First-principles data

HSE06@PBE gives a two-dimensional (2D) nanosheet of LuYCl<sub>6</sub> [C2] (2-layer slab) an electron affinity (EA) of 2.76 eV.
LDA predicts that the (11-20) surface of CaPbS2 [R-3m] (8.1 Å film) has an electron affinity (EA) of 2.90 eV.
GGA-PBEsol predicts that a (110) film of NiPt (about 12 Å thick ({100} on the underlying cubic axes), with Cu for the outermost Pt) has a mean density of states in a window of roughly ±0.2 eV centred on E<sub>F</sub> of 1.517 states/eV per atom, a DOS spin polarization near E<sub>F</sub> of -62.75 % and a maximum spin magnetic moment on a single atom of 0.763 Bohr magnetons.
LAK gives N substituting for O in MgZnO2 [R-3m] (1 in 14) (remark: doubtful: it includes the strain energy of another functional's geometry) a substitution energy E<sub>sub</sub> of 5.54 eV.
WC predicts that delta-WN [P-6m2] has a mean density of states in a window of roughly ±0.2 eV centred on E<sub>F</sub> of 0.510 states/eV per atom and a ⟨v<sub>F</sub>⟩ of 7.088 10⁵ m/s.
GGA-PBEsol gives Mo<sub>2</sub>WTa<sub>2</sub>C<sub>5</sub> [P3m1] an a of 2.944 angstrom and a c-axis length of 14.19 angstrom.
PBE+D3(BJ) predicts that a neutral S vacancy (site 4 of 4) in HfZrS4 [P-3m1] (36-atom cell) has a calculated largest E<sub>g</sub> near the Fermi energy of 0.646 eV and a calculated HOMO-LUMO energy gap ΔE<sub>HL</sub> of 0.000 eV.
LAK gives a neutral vacancy on the Sr sublattice (6-fold site) in palmierite-type Sr<sub>3</sub>P<sub>2</sub>O<sub>8</sub> (supercell of 52 atoms) a total magnetization of the cell of 2 Bohr magnetons and a maximum spin magnetic moment on a single atom of 0.128 Bohr magnetons.
rev-vdW-DF2 predicts that a neutral H interstitial in Mo2STe3 [P3m1] (24-atom cell) (remark: doubtful) has a total magnetization of the cell of 0.142 Bohr magnetons and a maximum spin magnetic moment on a single atom of 0.035 Bohr magnetons.
PET-OMat-S (machine-learned potential) predicts that the PbSnSi<sub>3</sub>CGe<sub>4</sub>(010) surface [Cm] (3.9 Å thick) has a surface energy per unit area of 0.54 J/m2.
rSCAN predicts that the (010) surface of LaYO3 [P21/m] (7.5 Å film) has a calculated smallest direct gap of 3.590 eV.
LDA gives Te substituting for P (site 1 of 2) in In3P2Sb [P3m1] (1 in 8) an a of 4.332 angstrom, a c-axis length of 10.55 angstrom, an average nearest-neighbor distance at the 4-coordinate dopant site of 2.870 angstrom and an atomic volume change ΔΩ/Ω<sub>0</sub> of 3.502 %.